compound; symmetry; case; functional; remark; result
monoclinic Sr₂Ru₃O₈; C2/m; -; r²SCAN; -; "density of states within about 0.4 eV of the Fermi energy 0.280 states/eV per atom; DOS spin polarization near E_F -89.45 %; maximum local spin moment 1.307 μ_B"
monoclinic Y₄PtSe₂S; P2/m; La atom occupying an Y lattice site (LaY) (next to 2 Pt, 1 S and 3 Se), sublattice concentration 1/16; rev-vdW-DF2; -; density of states within about 0.4 eV of the Fermi energy 0.553 states/eV per atom
RuRh4Pt7; P-3m1; Pd substituting for Rh (site 1 of 2), 25% Pd; HSE; -; density of states within about 0.4 eV of the Fermi energy 1.090 states/eV per atom
monoclinic Hf₂Pt₃Se₅Te₅; Cm; -; r2SCAN+D3(BJ); -; density of states within about 0.4 eV of the Fermi energy 0.283 states/eV per atom
tetragonal HgBa₂CuO₄; P4/mmm; neutral Hg-on-Ba antisite (HgBa), cell size N_atoms = 32; GGA-PBEsol; -; density of states within about 0.4 eV of the Fermi energy 0.120 states/eV per atom
monoclinic Y₃Zn₂Ga₄; C2/m; Ta atom occupying an Y lattice site (TaY) (site 2 of 2), sublattice concentration 1/9; r²SCAN; -; density of states within about 0.4 eV of the Fermi energy 0.421 states/eV per atom
cubic Mo₃Rh; Pm3̄n; -; OFR2; -; density of states within about 0.4 eV of the Fermi energy 1.158 states/eV per atom
orthorhombic AgCuNiSn; Ama2; Au atom occupying a Cu lattice site (AuCu), sublattice concentration 1/8; GGA-PBEsol; -; density of states within about 0.4 eV of the Fermi energy 0.432 states/eV per atom
NiSi2; Fm-3m; Mn substituting for Si, 1 in 16; BLYP; -; "density of states within about 0.4 eV of the Fermi energy 0.303 states/eV per atom; DOS spin polarization near E_F -1.97 %; net μ_spin per cell 3.855 μ_B; maximum local spin moment 3.235 μ_B"
tetragonal SnPt₂₃Al₈; P4/mmm; -; GGA-PBEsol; -; density of states within about 0.4 eV of the Fermi energy 0.428 states/eV per atom
YAu2GaAl; P4/nmm; neutral Ga vacancy, 30-atom cell; GGA-PBEsol; -; density of states within about 0.4 eV of the Fermi energy 0.471 states/eV per atom
rhombohedral Y₅Zr₃N₈; R3̄m; -; HSE; -; density of states within about 0.4 eV of the Fermi energy 0.185 states/eV per atom
rhombohedral La₈Bi₄SbTe₃; R3̄m; neutral La vacancy defect (VLa) (next to 3 Bi and 3 Te), cell size N_atoms = 32; GGA-PBEsol; -; density of states within about 0.4 eV of the Fermi energy 0.315 states/eV per atom
cubic Ti₆Pt₇Al₁₆; Fm3̄m; -; TM; -; density of states within about 0.4 eV of the Fermi energy 0.336 states/eV per atom
tetragonal MnPt₈; I4/mmm; -; GGA-PBEsol; -; "density of states within about 0.4 eV of the Fermi energy 1.157 states/eV per atom; DOS spin polarization near E_F 23.65 %; maximum local spin moment 3.617 μ_B"
orthorhombic Ni₃Fe₃Cu₂; Cmmm; -; GGA-PBEsol; -; "density of states within about 0.4 eV of the Fermi energy 0.876 states/eV per atom; DOS spin polarization near E_F -52.75 %; Hill shear modulus 82.61 GPa; Hill-averaged Young's modulus 217.6 GPa; max. Γ phonon freq. (computed cell) 288.3 1/cm; maximum local spin moment 2.769 μ_B"
δ1-MoN; -; -; mBEEF; -; density of states within about 0.4 eV of the Fermi energy 0.552 states/eV per atom
hexagonal UPdGa; P6̄2m; -; LDA; -; "density of states within about 0.4 eV of the Fermi energy 1.983 states/eV per atom; DOS spin polarization near E_F 64.39 %; maximum local spin moment 1.759 μ_B"
tetragonal CaLaPd₅P₂; P4/mmm; -; rev-vdW-DF2; -; density of states within about 0.4 eV of the Fermi energy 0.263 states/eV per atom
monoclinic Ru₂GaB; P2₁/m; Zn atom occupying a Ga lattice site (ZnGa), sublattice concentration 1/8; HSE03; -; density of states within about 0.4 eV of the Fermi energy 0.264 states/eV per atom
trigonal PdNi₂InSb; P3m1; -; optB86b-vdW; -; density of states within about 0.4 eV of the Fermi energy 0.533 states/eV per atom
tetragonal Sr₃CaZn₄; P4/mmm; Hf atom occupying a Ca lattice site (HfCa), sublattice concentration 1/4; GGA-PBEsol; -; density of states within about 0.4 eV of the Fermi energy 0.676 states/eV per atom
orthorhombic CrAu₅; Cmmm; Mo atom occupying a Cr lattice site (MoCr), sublattice concentration 1/4; GGA-PBEsol; doubtful: it relaxed to a cell whose proportions differ from the given one's by over 8%; "density of states within about 0.4 eV of the Fermi energy 0.514 states/eV per atom; DOS spin polarization near E_F -0.56 %; net μ_spin per cell 1.31 μ_B; maximum local spin moment 3.713 μ_B"
monoclinic Y₆As₃TeS₂; C2/m; neutral Te-on-As antisite (TeAs) (site 1 of 2), cell size N_atoms = 36; r2SCAN+SOC; -; density of states within about 0.4 eV of the Fermi energy 0.340 states/eV per atom
tetragonal Sc₃Pt₂Au; P4/mmm; Cu atom occupying a Pt lattice site (CuPt), sublattice concentration 1/8; GGA-PBEsol; -; density of states within about 0.4 eV of the Fermi energy 0.682 states/eV per atom
tetragonal ScHf₂Zr₄Ti; P4/mmm; neutral native Ti interstitial (Tiᵢ), cell size N_atoms = 32; HSE; -; density of states within about 0.4 eV of the Fermi energy 1.142 states/eV per atom
tetragonal BaMgGa; P4/nmm; -; r²SCAN; -; density of states within about 0.4 eV of the Fermi energy 0.686 states/eV per atom
orthorhombic LaFeO₃; -; Hf atom occupying a La lattice site (HfLa), sublattice concentration 1/8; optB88-vdW; -; "density of states within about 0.4 eV of the Fermi energy 0.621 states/eV per atom; DOS spin polarization near E_F -53.36 %; net μ_spin per cell 30.42 μ_B; maximum local spin moment 3.410 μ_B"
Ta2Co3; Fdd2; -; GGA-PBEsol; -; density of states within about 0.4 eV of the Fermi energy 0.891 states/eV per atom
monoclinic MoVSe₂Te₂; Pm; -; HSE; -; "density of states within about 0.4 eV of the Fermi energy 0.189 states/eV per atom; DOS spin polarization near E_F -47.32 %; maximum local spin moment 1.530 μ_B"
monoclinic Ca₂RhGeSn; C2/m; neutral Rh vacancy defect (VRh), cell size N_atoms = 30; GGA-PBEsol; -; density of states within about 0.4 eV of the Fermi energy 0.505 states/eV per atom
TmPtP; P-6m2; -; r²SCAN; -; "density of states within about 0.4 eV of the Fermi energy 1.478 states/eV per atom; DOS spin polarization near E_F -72.24 %; maximum local spin moment 1.566 μ_B"